{"formula": "Sc₄As₂Se₃", "sg": "C2/m", "case": "+1.5% uniaxial deformation along [010]", "xc": "r²SCAN", "energy relative to the unstrained cell [meV/atom]": 1.631, "uniaxial stress, positive in tension [GPa]": 1.558}
{"formula": "TiBrI₂", "sg": "Ama2", "case": "+3% uniaxial deformation along [010]", "xc": "rVV10", "remark": "doubtful", "energy relative to the unstrained cell [meV/atom]": 2.080, "uniaxial stress, positive in tension [GPa]": 0.618}
{"formula": "Zn₃Ag₇", "sg": "C2/m", "case": "biaxially strained by -3% in the (001) plane, cell otherwise fixed", "xc": "PET-OMAD-S (machine-learned potential)", "energy relative to the unstrained cell [meV/atom]": 23.27, "mean in-plane stress, positive in tension [GPa]": -8.532}
{"formula": "InZr₂N MAX phase", "case": "-1% uniaxial deformation along [0001]", "xc": "CHGNet 0.3.0 (machine-learned potential)", "energy relative to the unstrained cell [meV/atom]": 0.406, "uniaxial stress, positive in tension [GPa]": -0.762}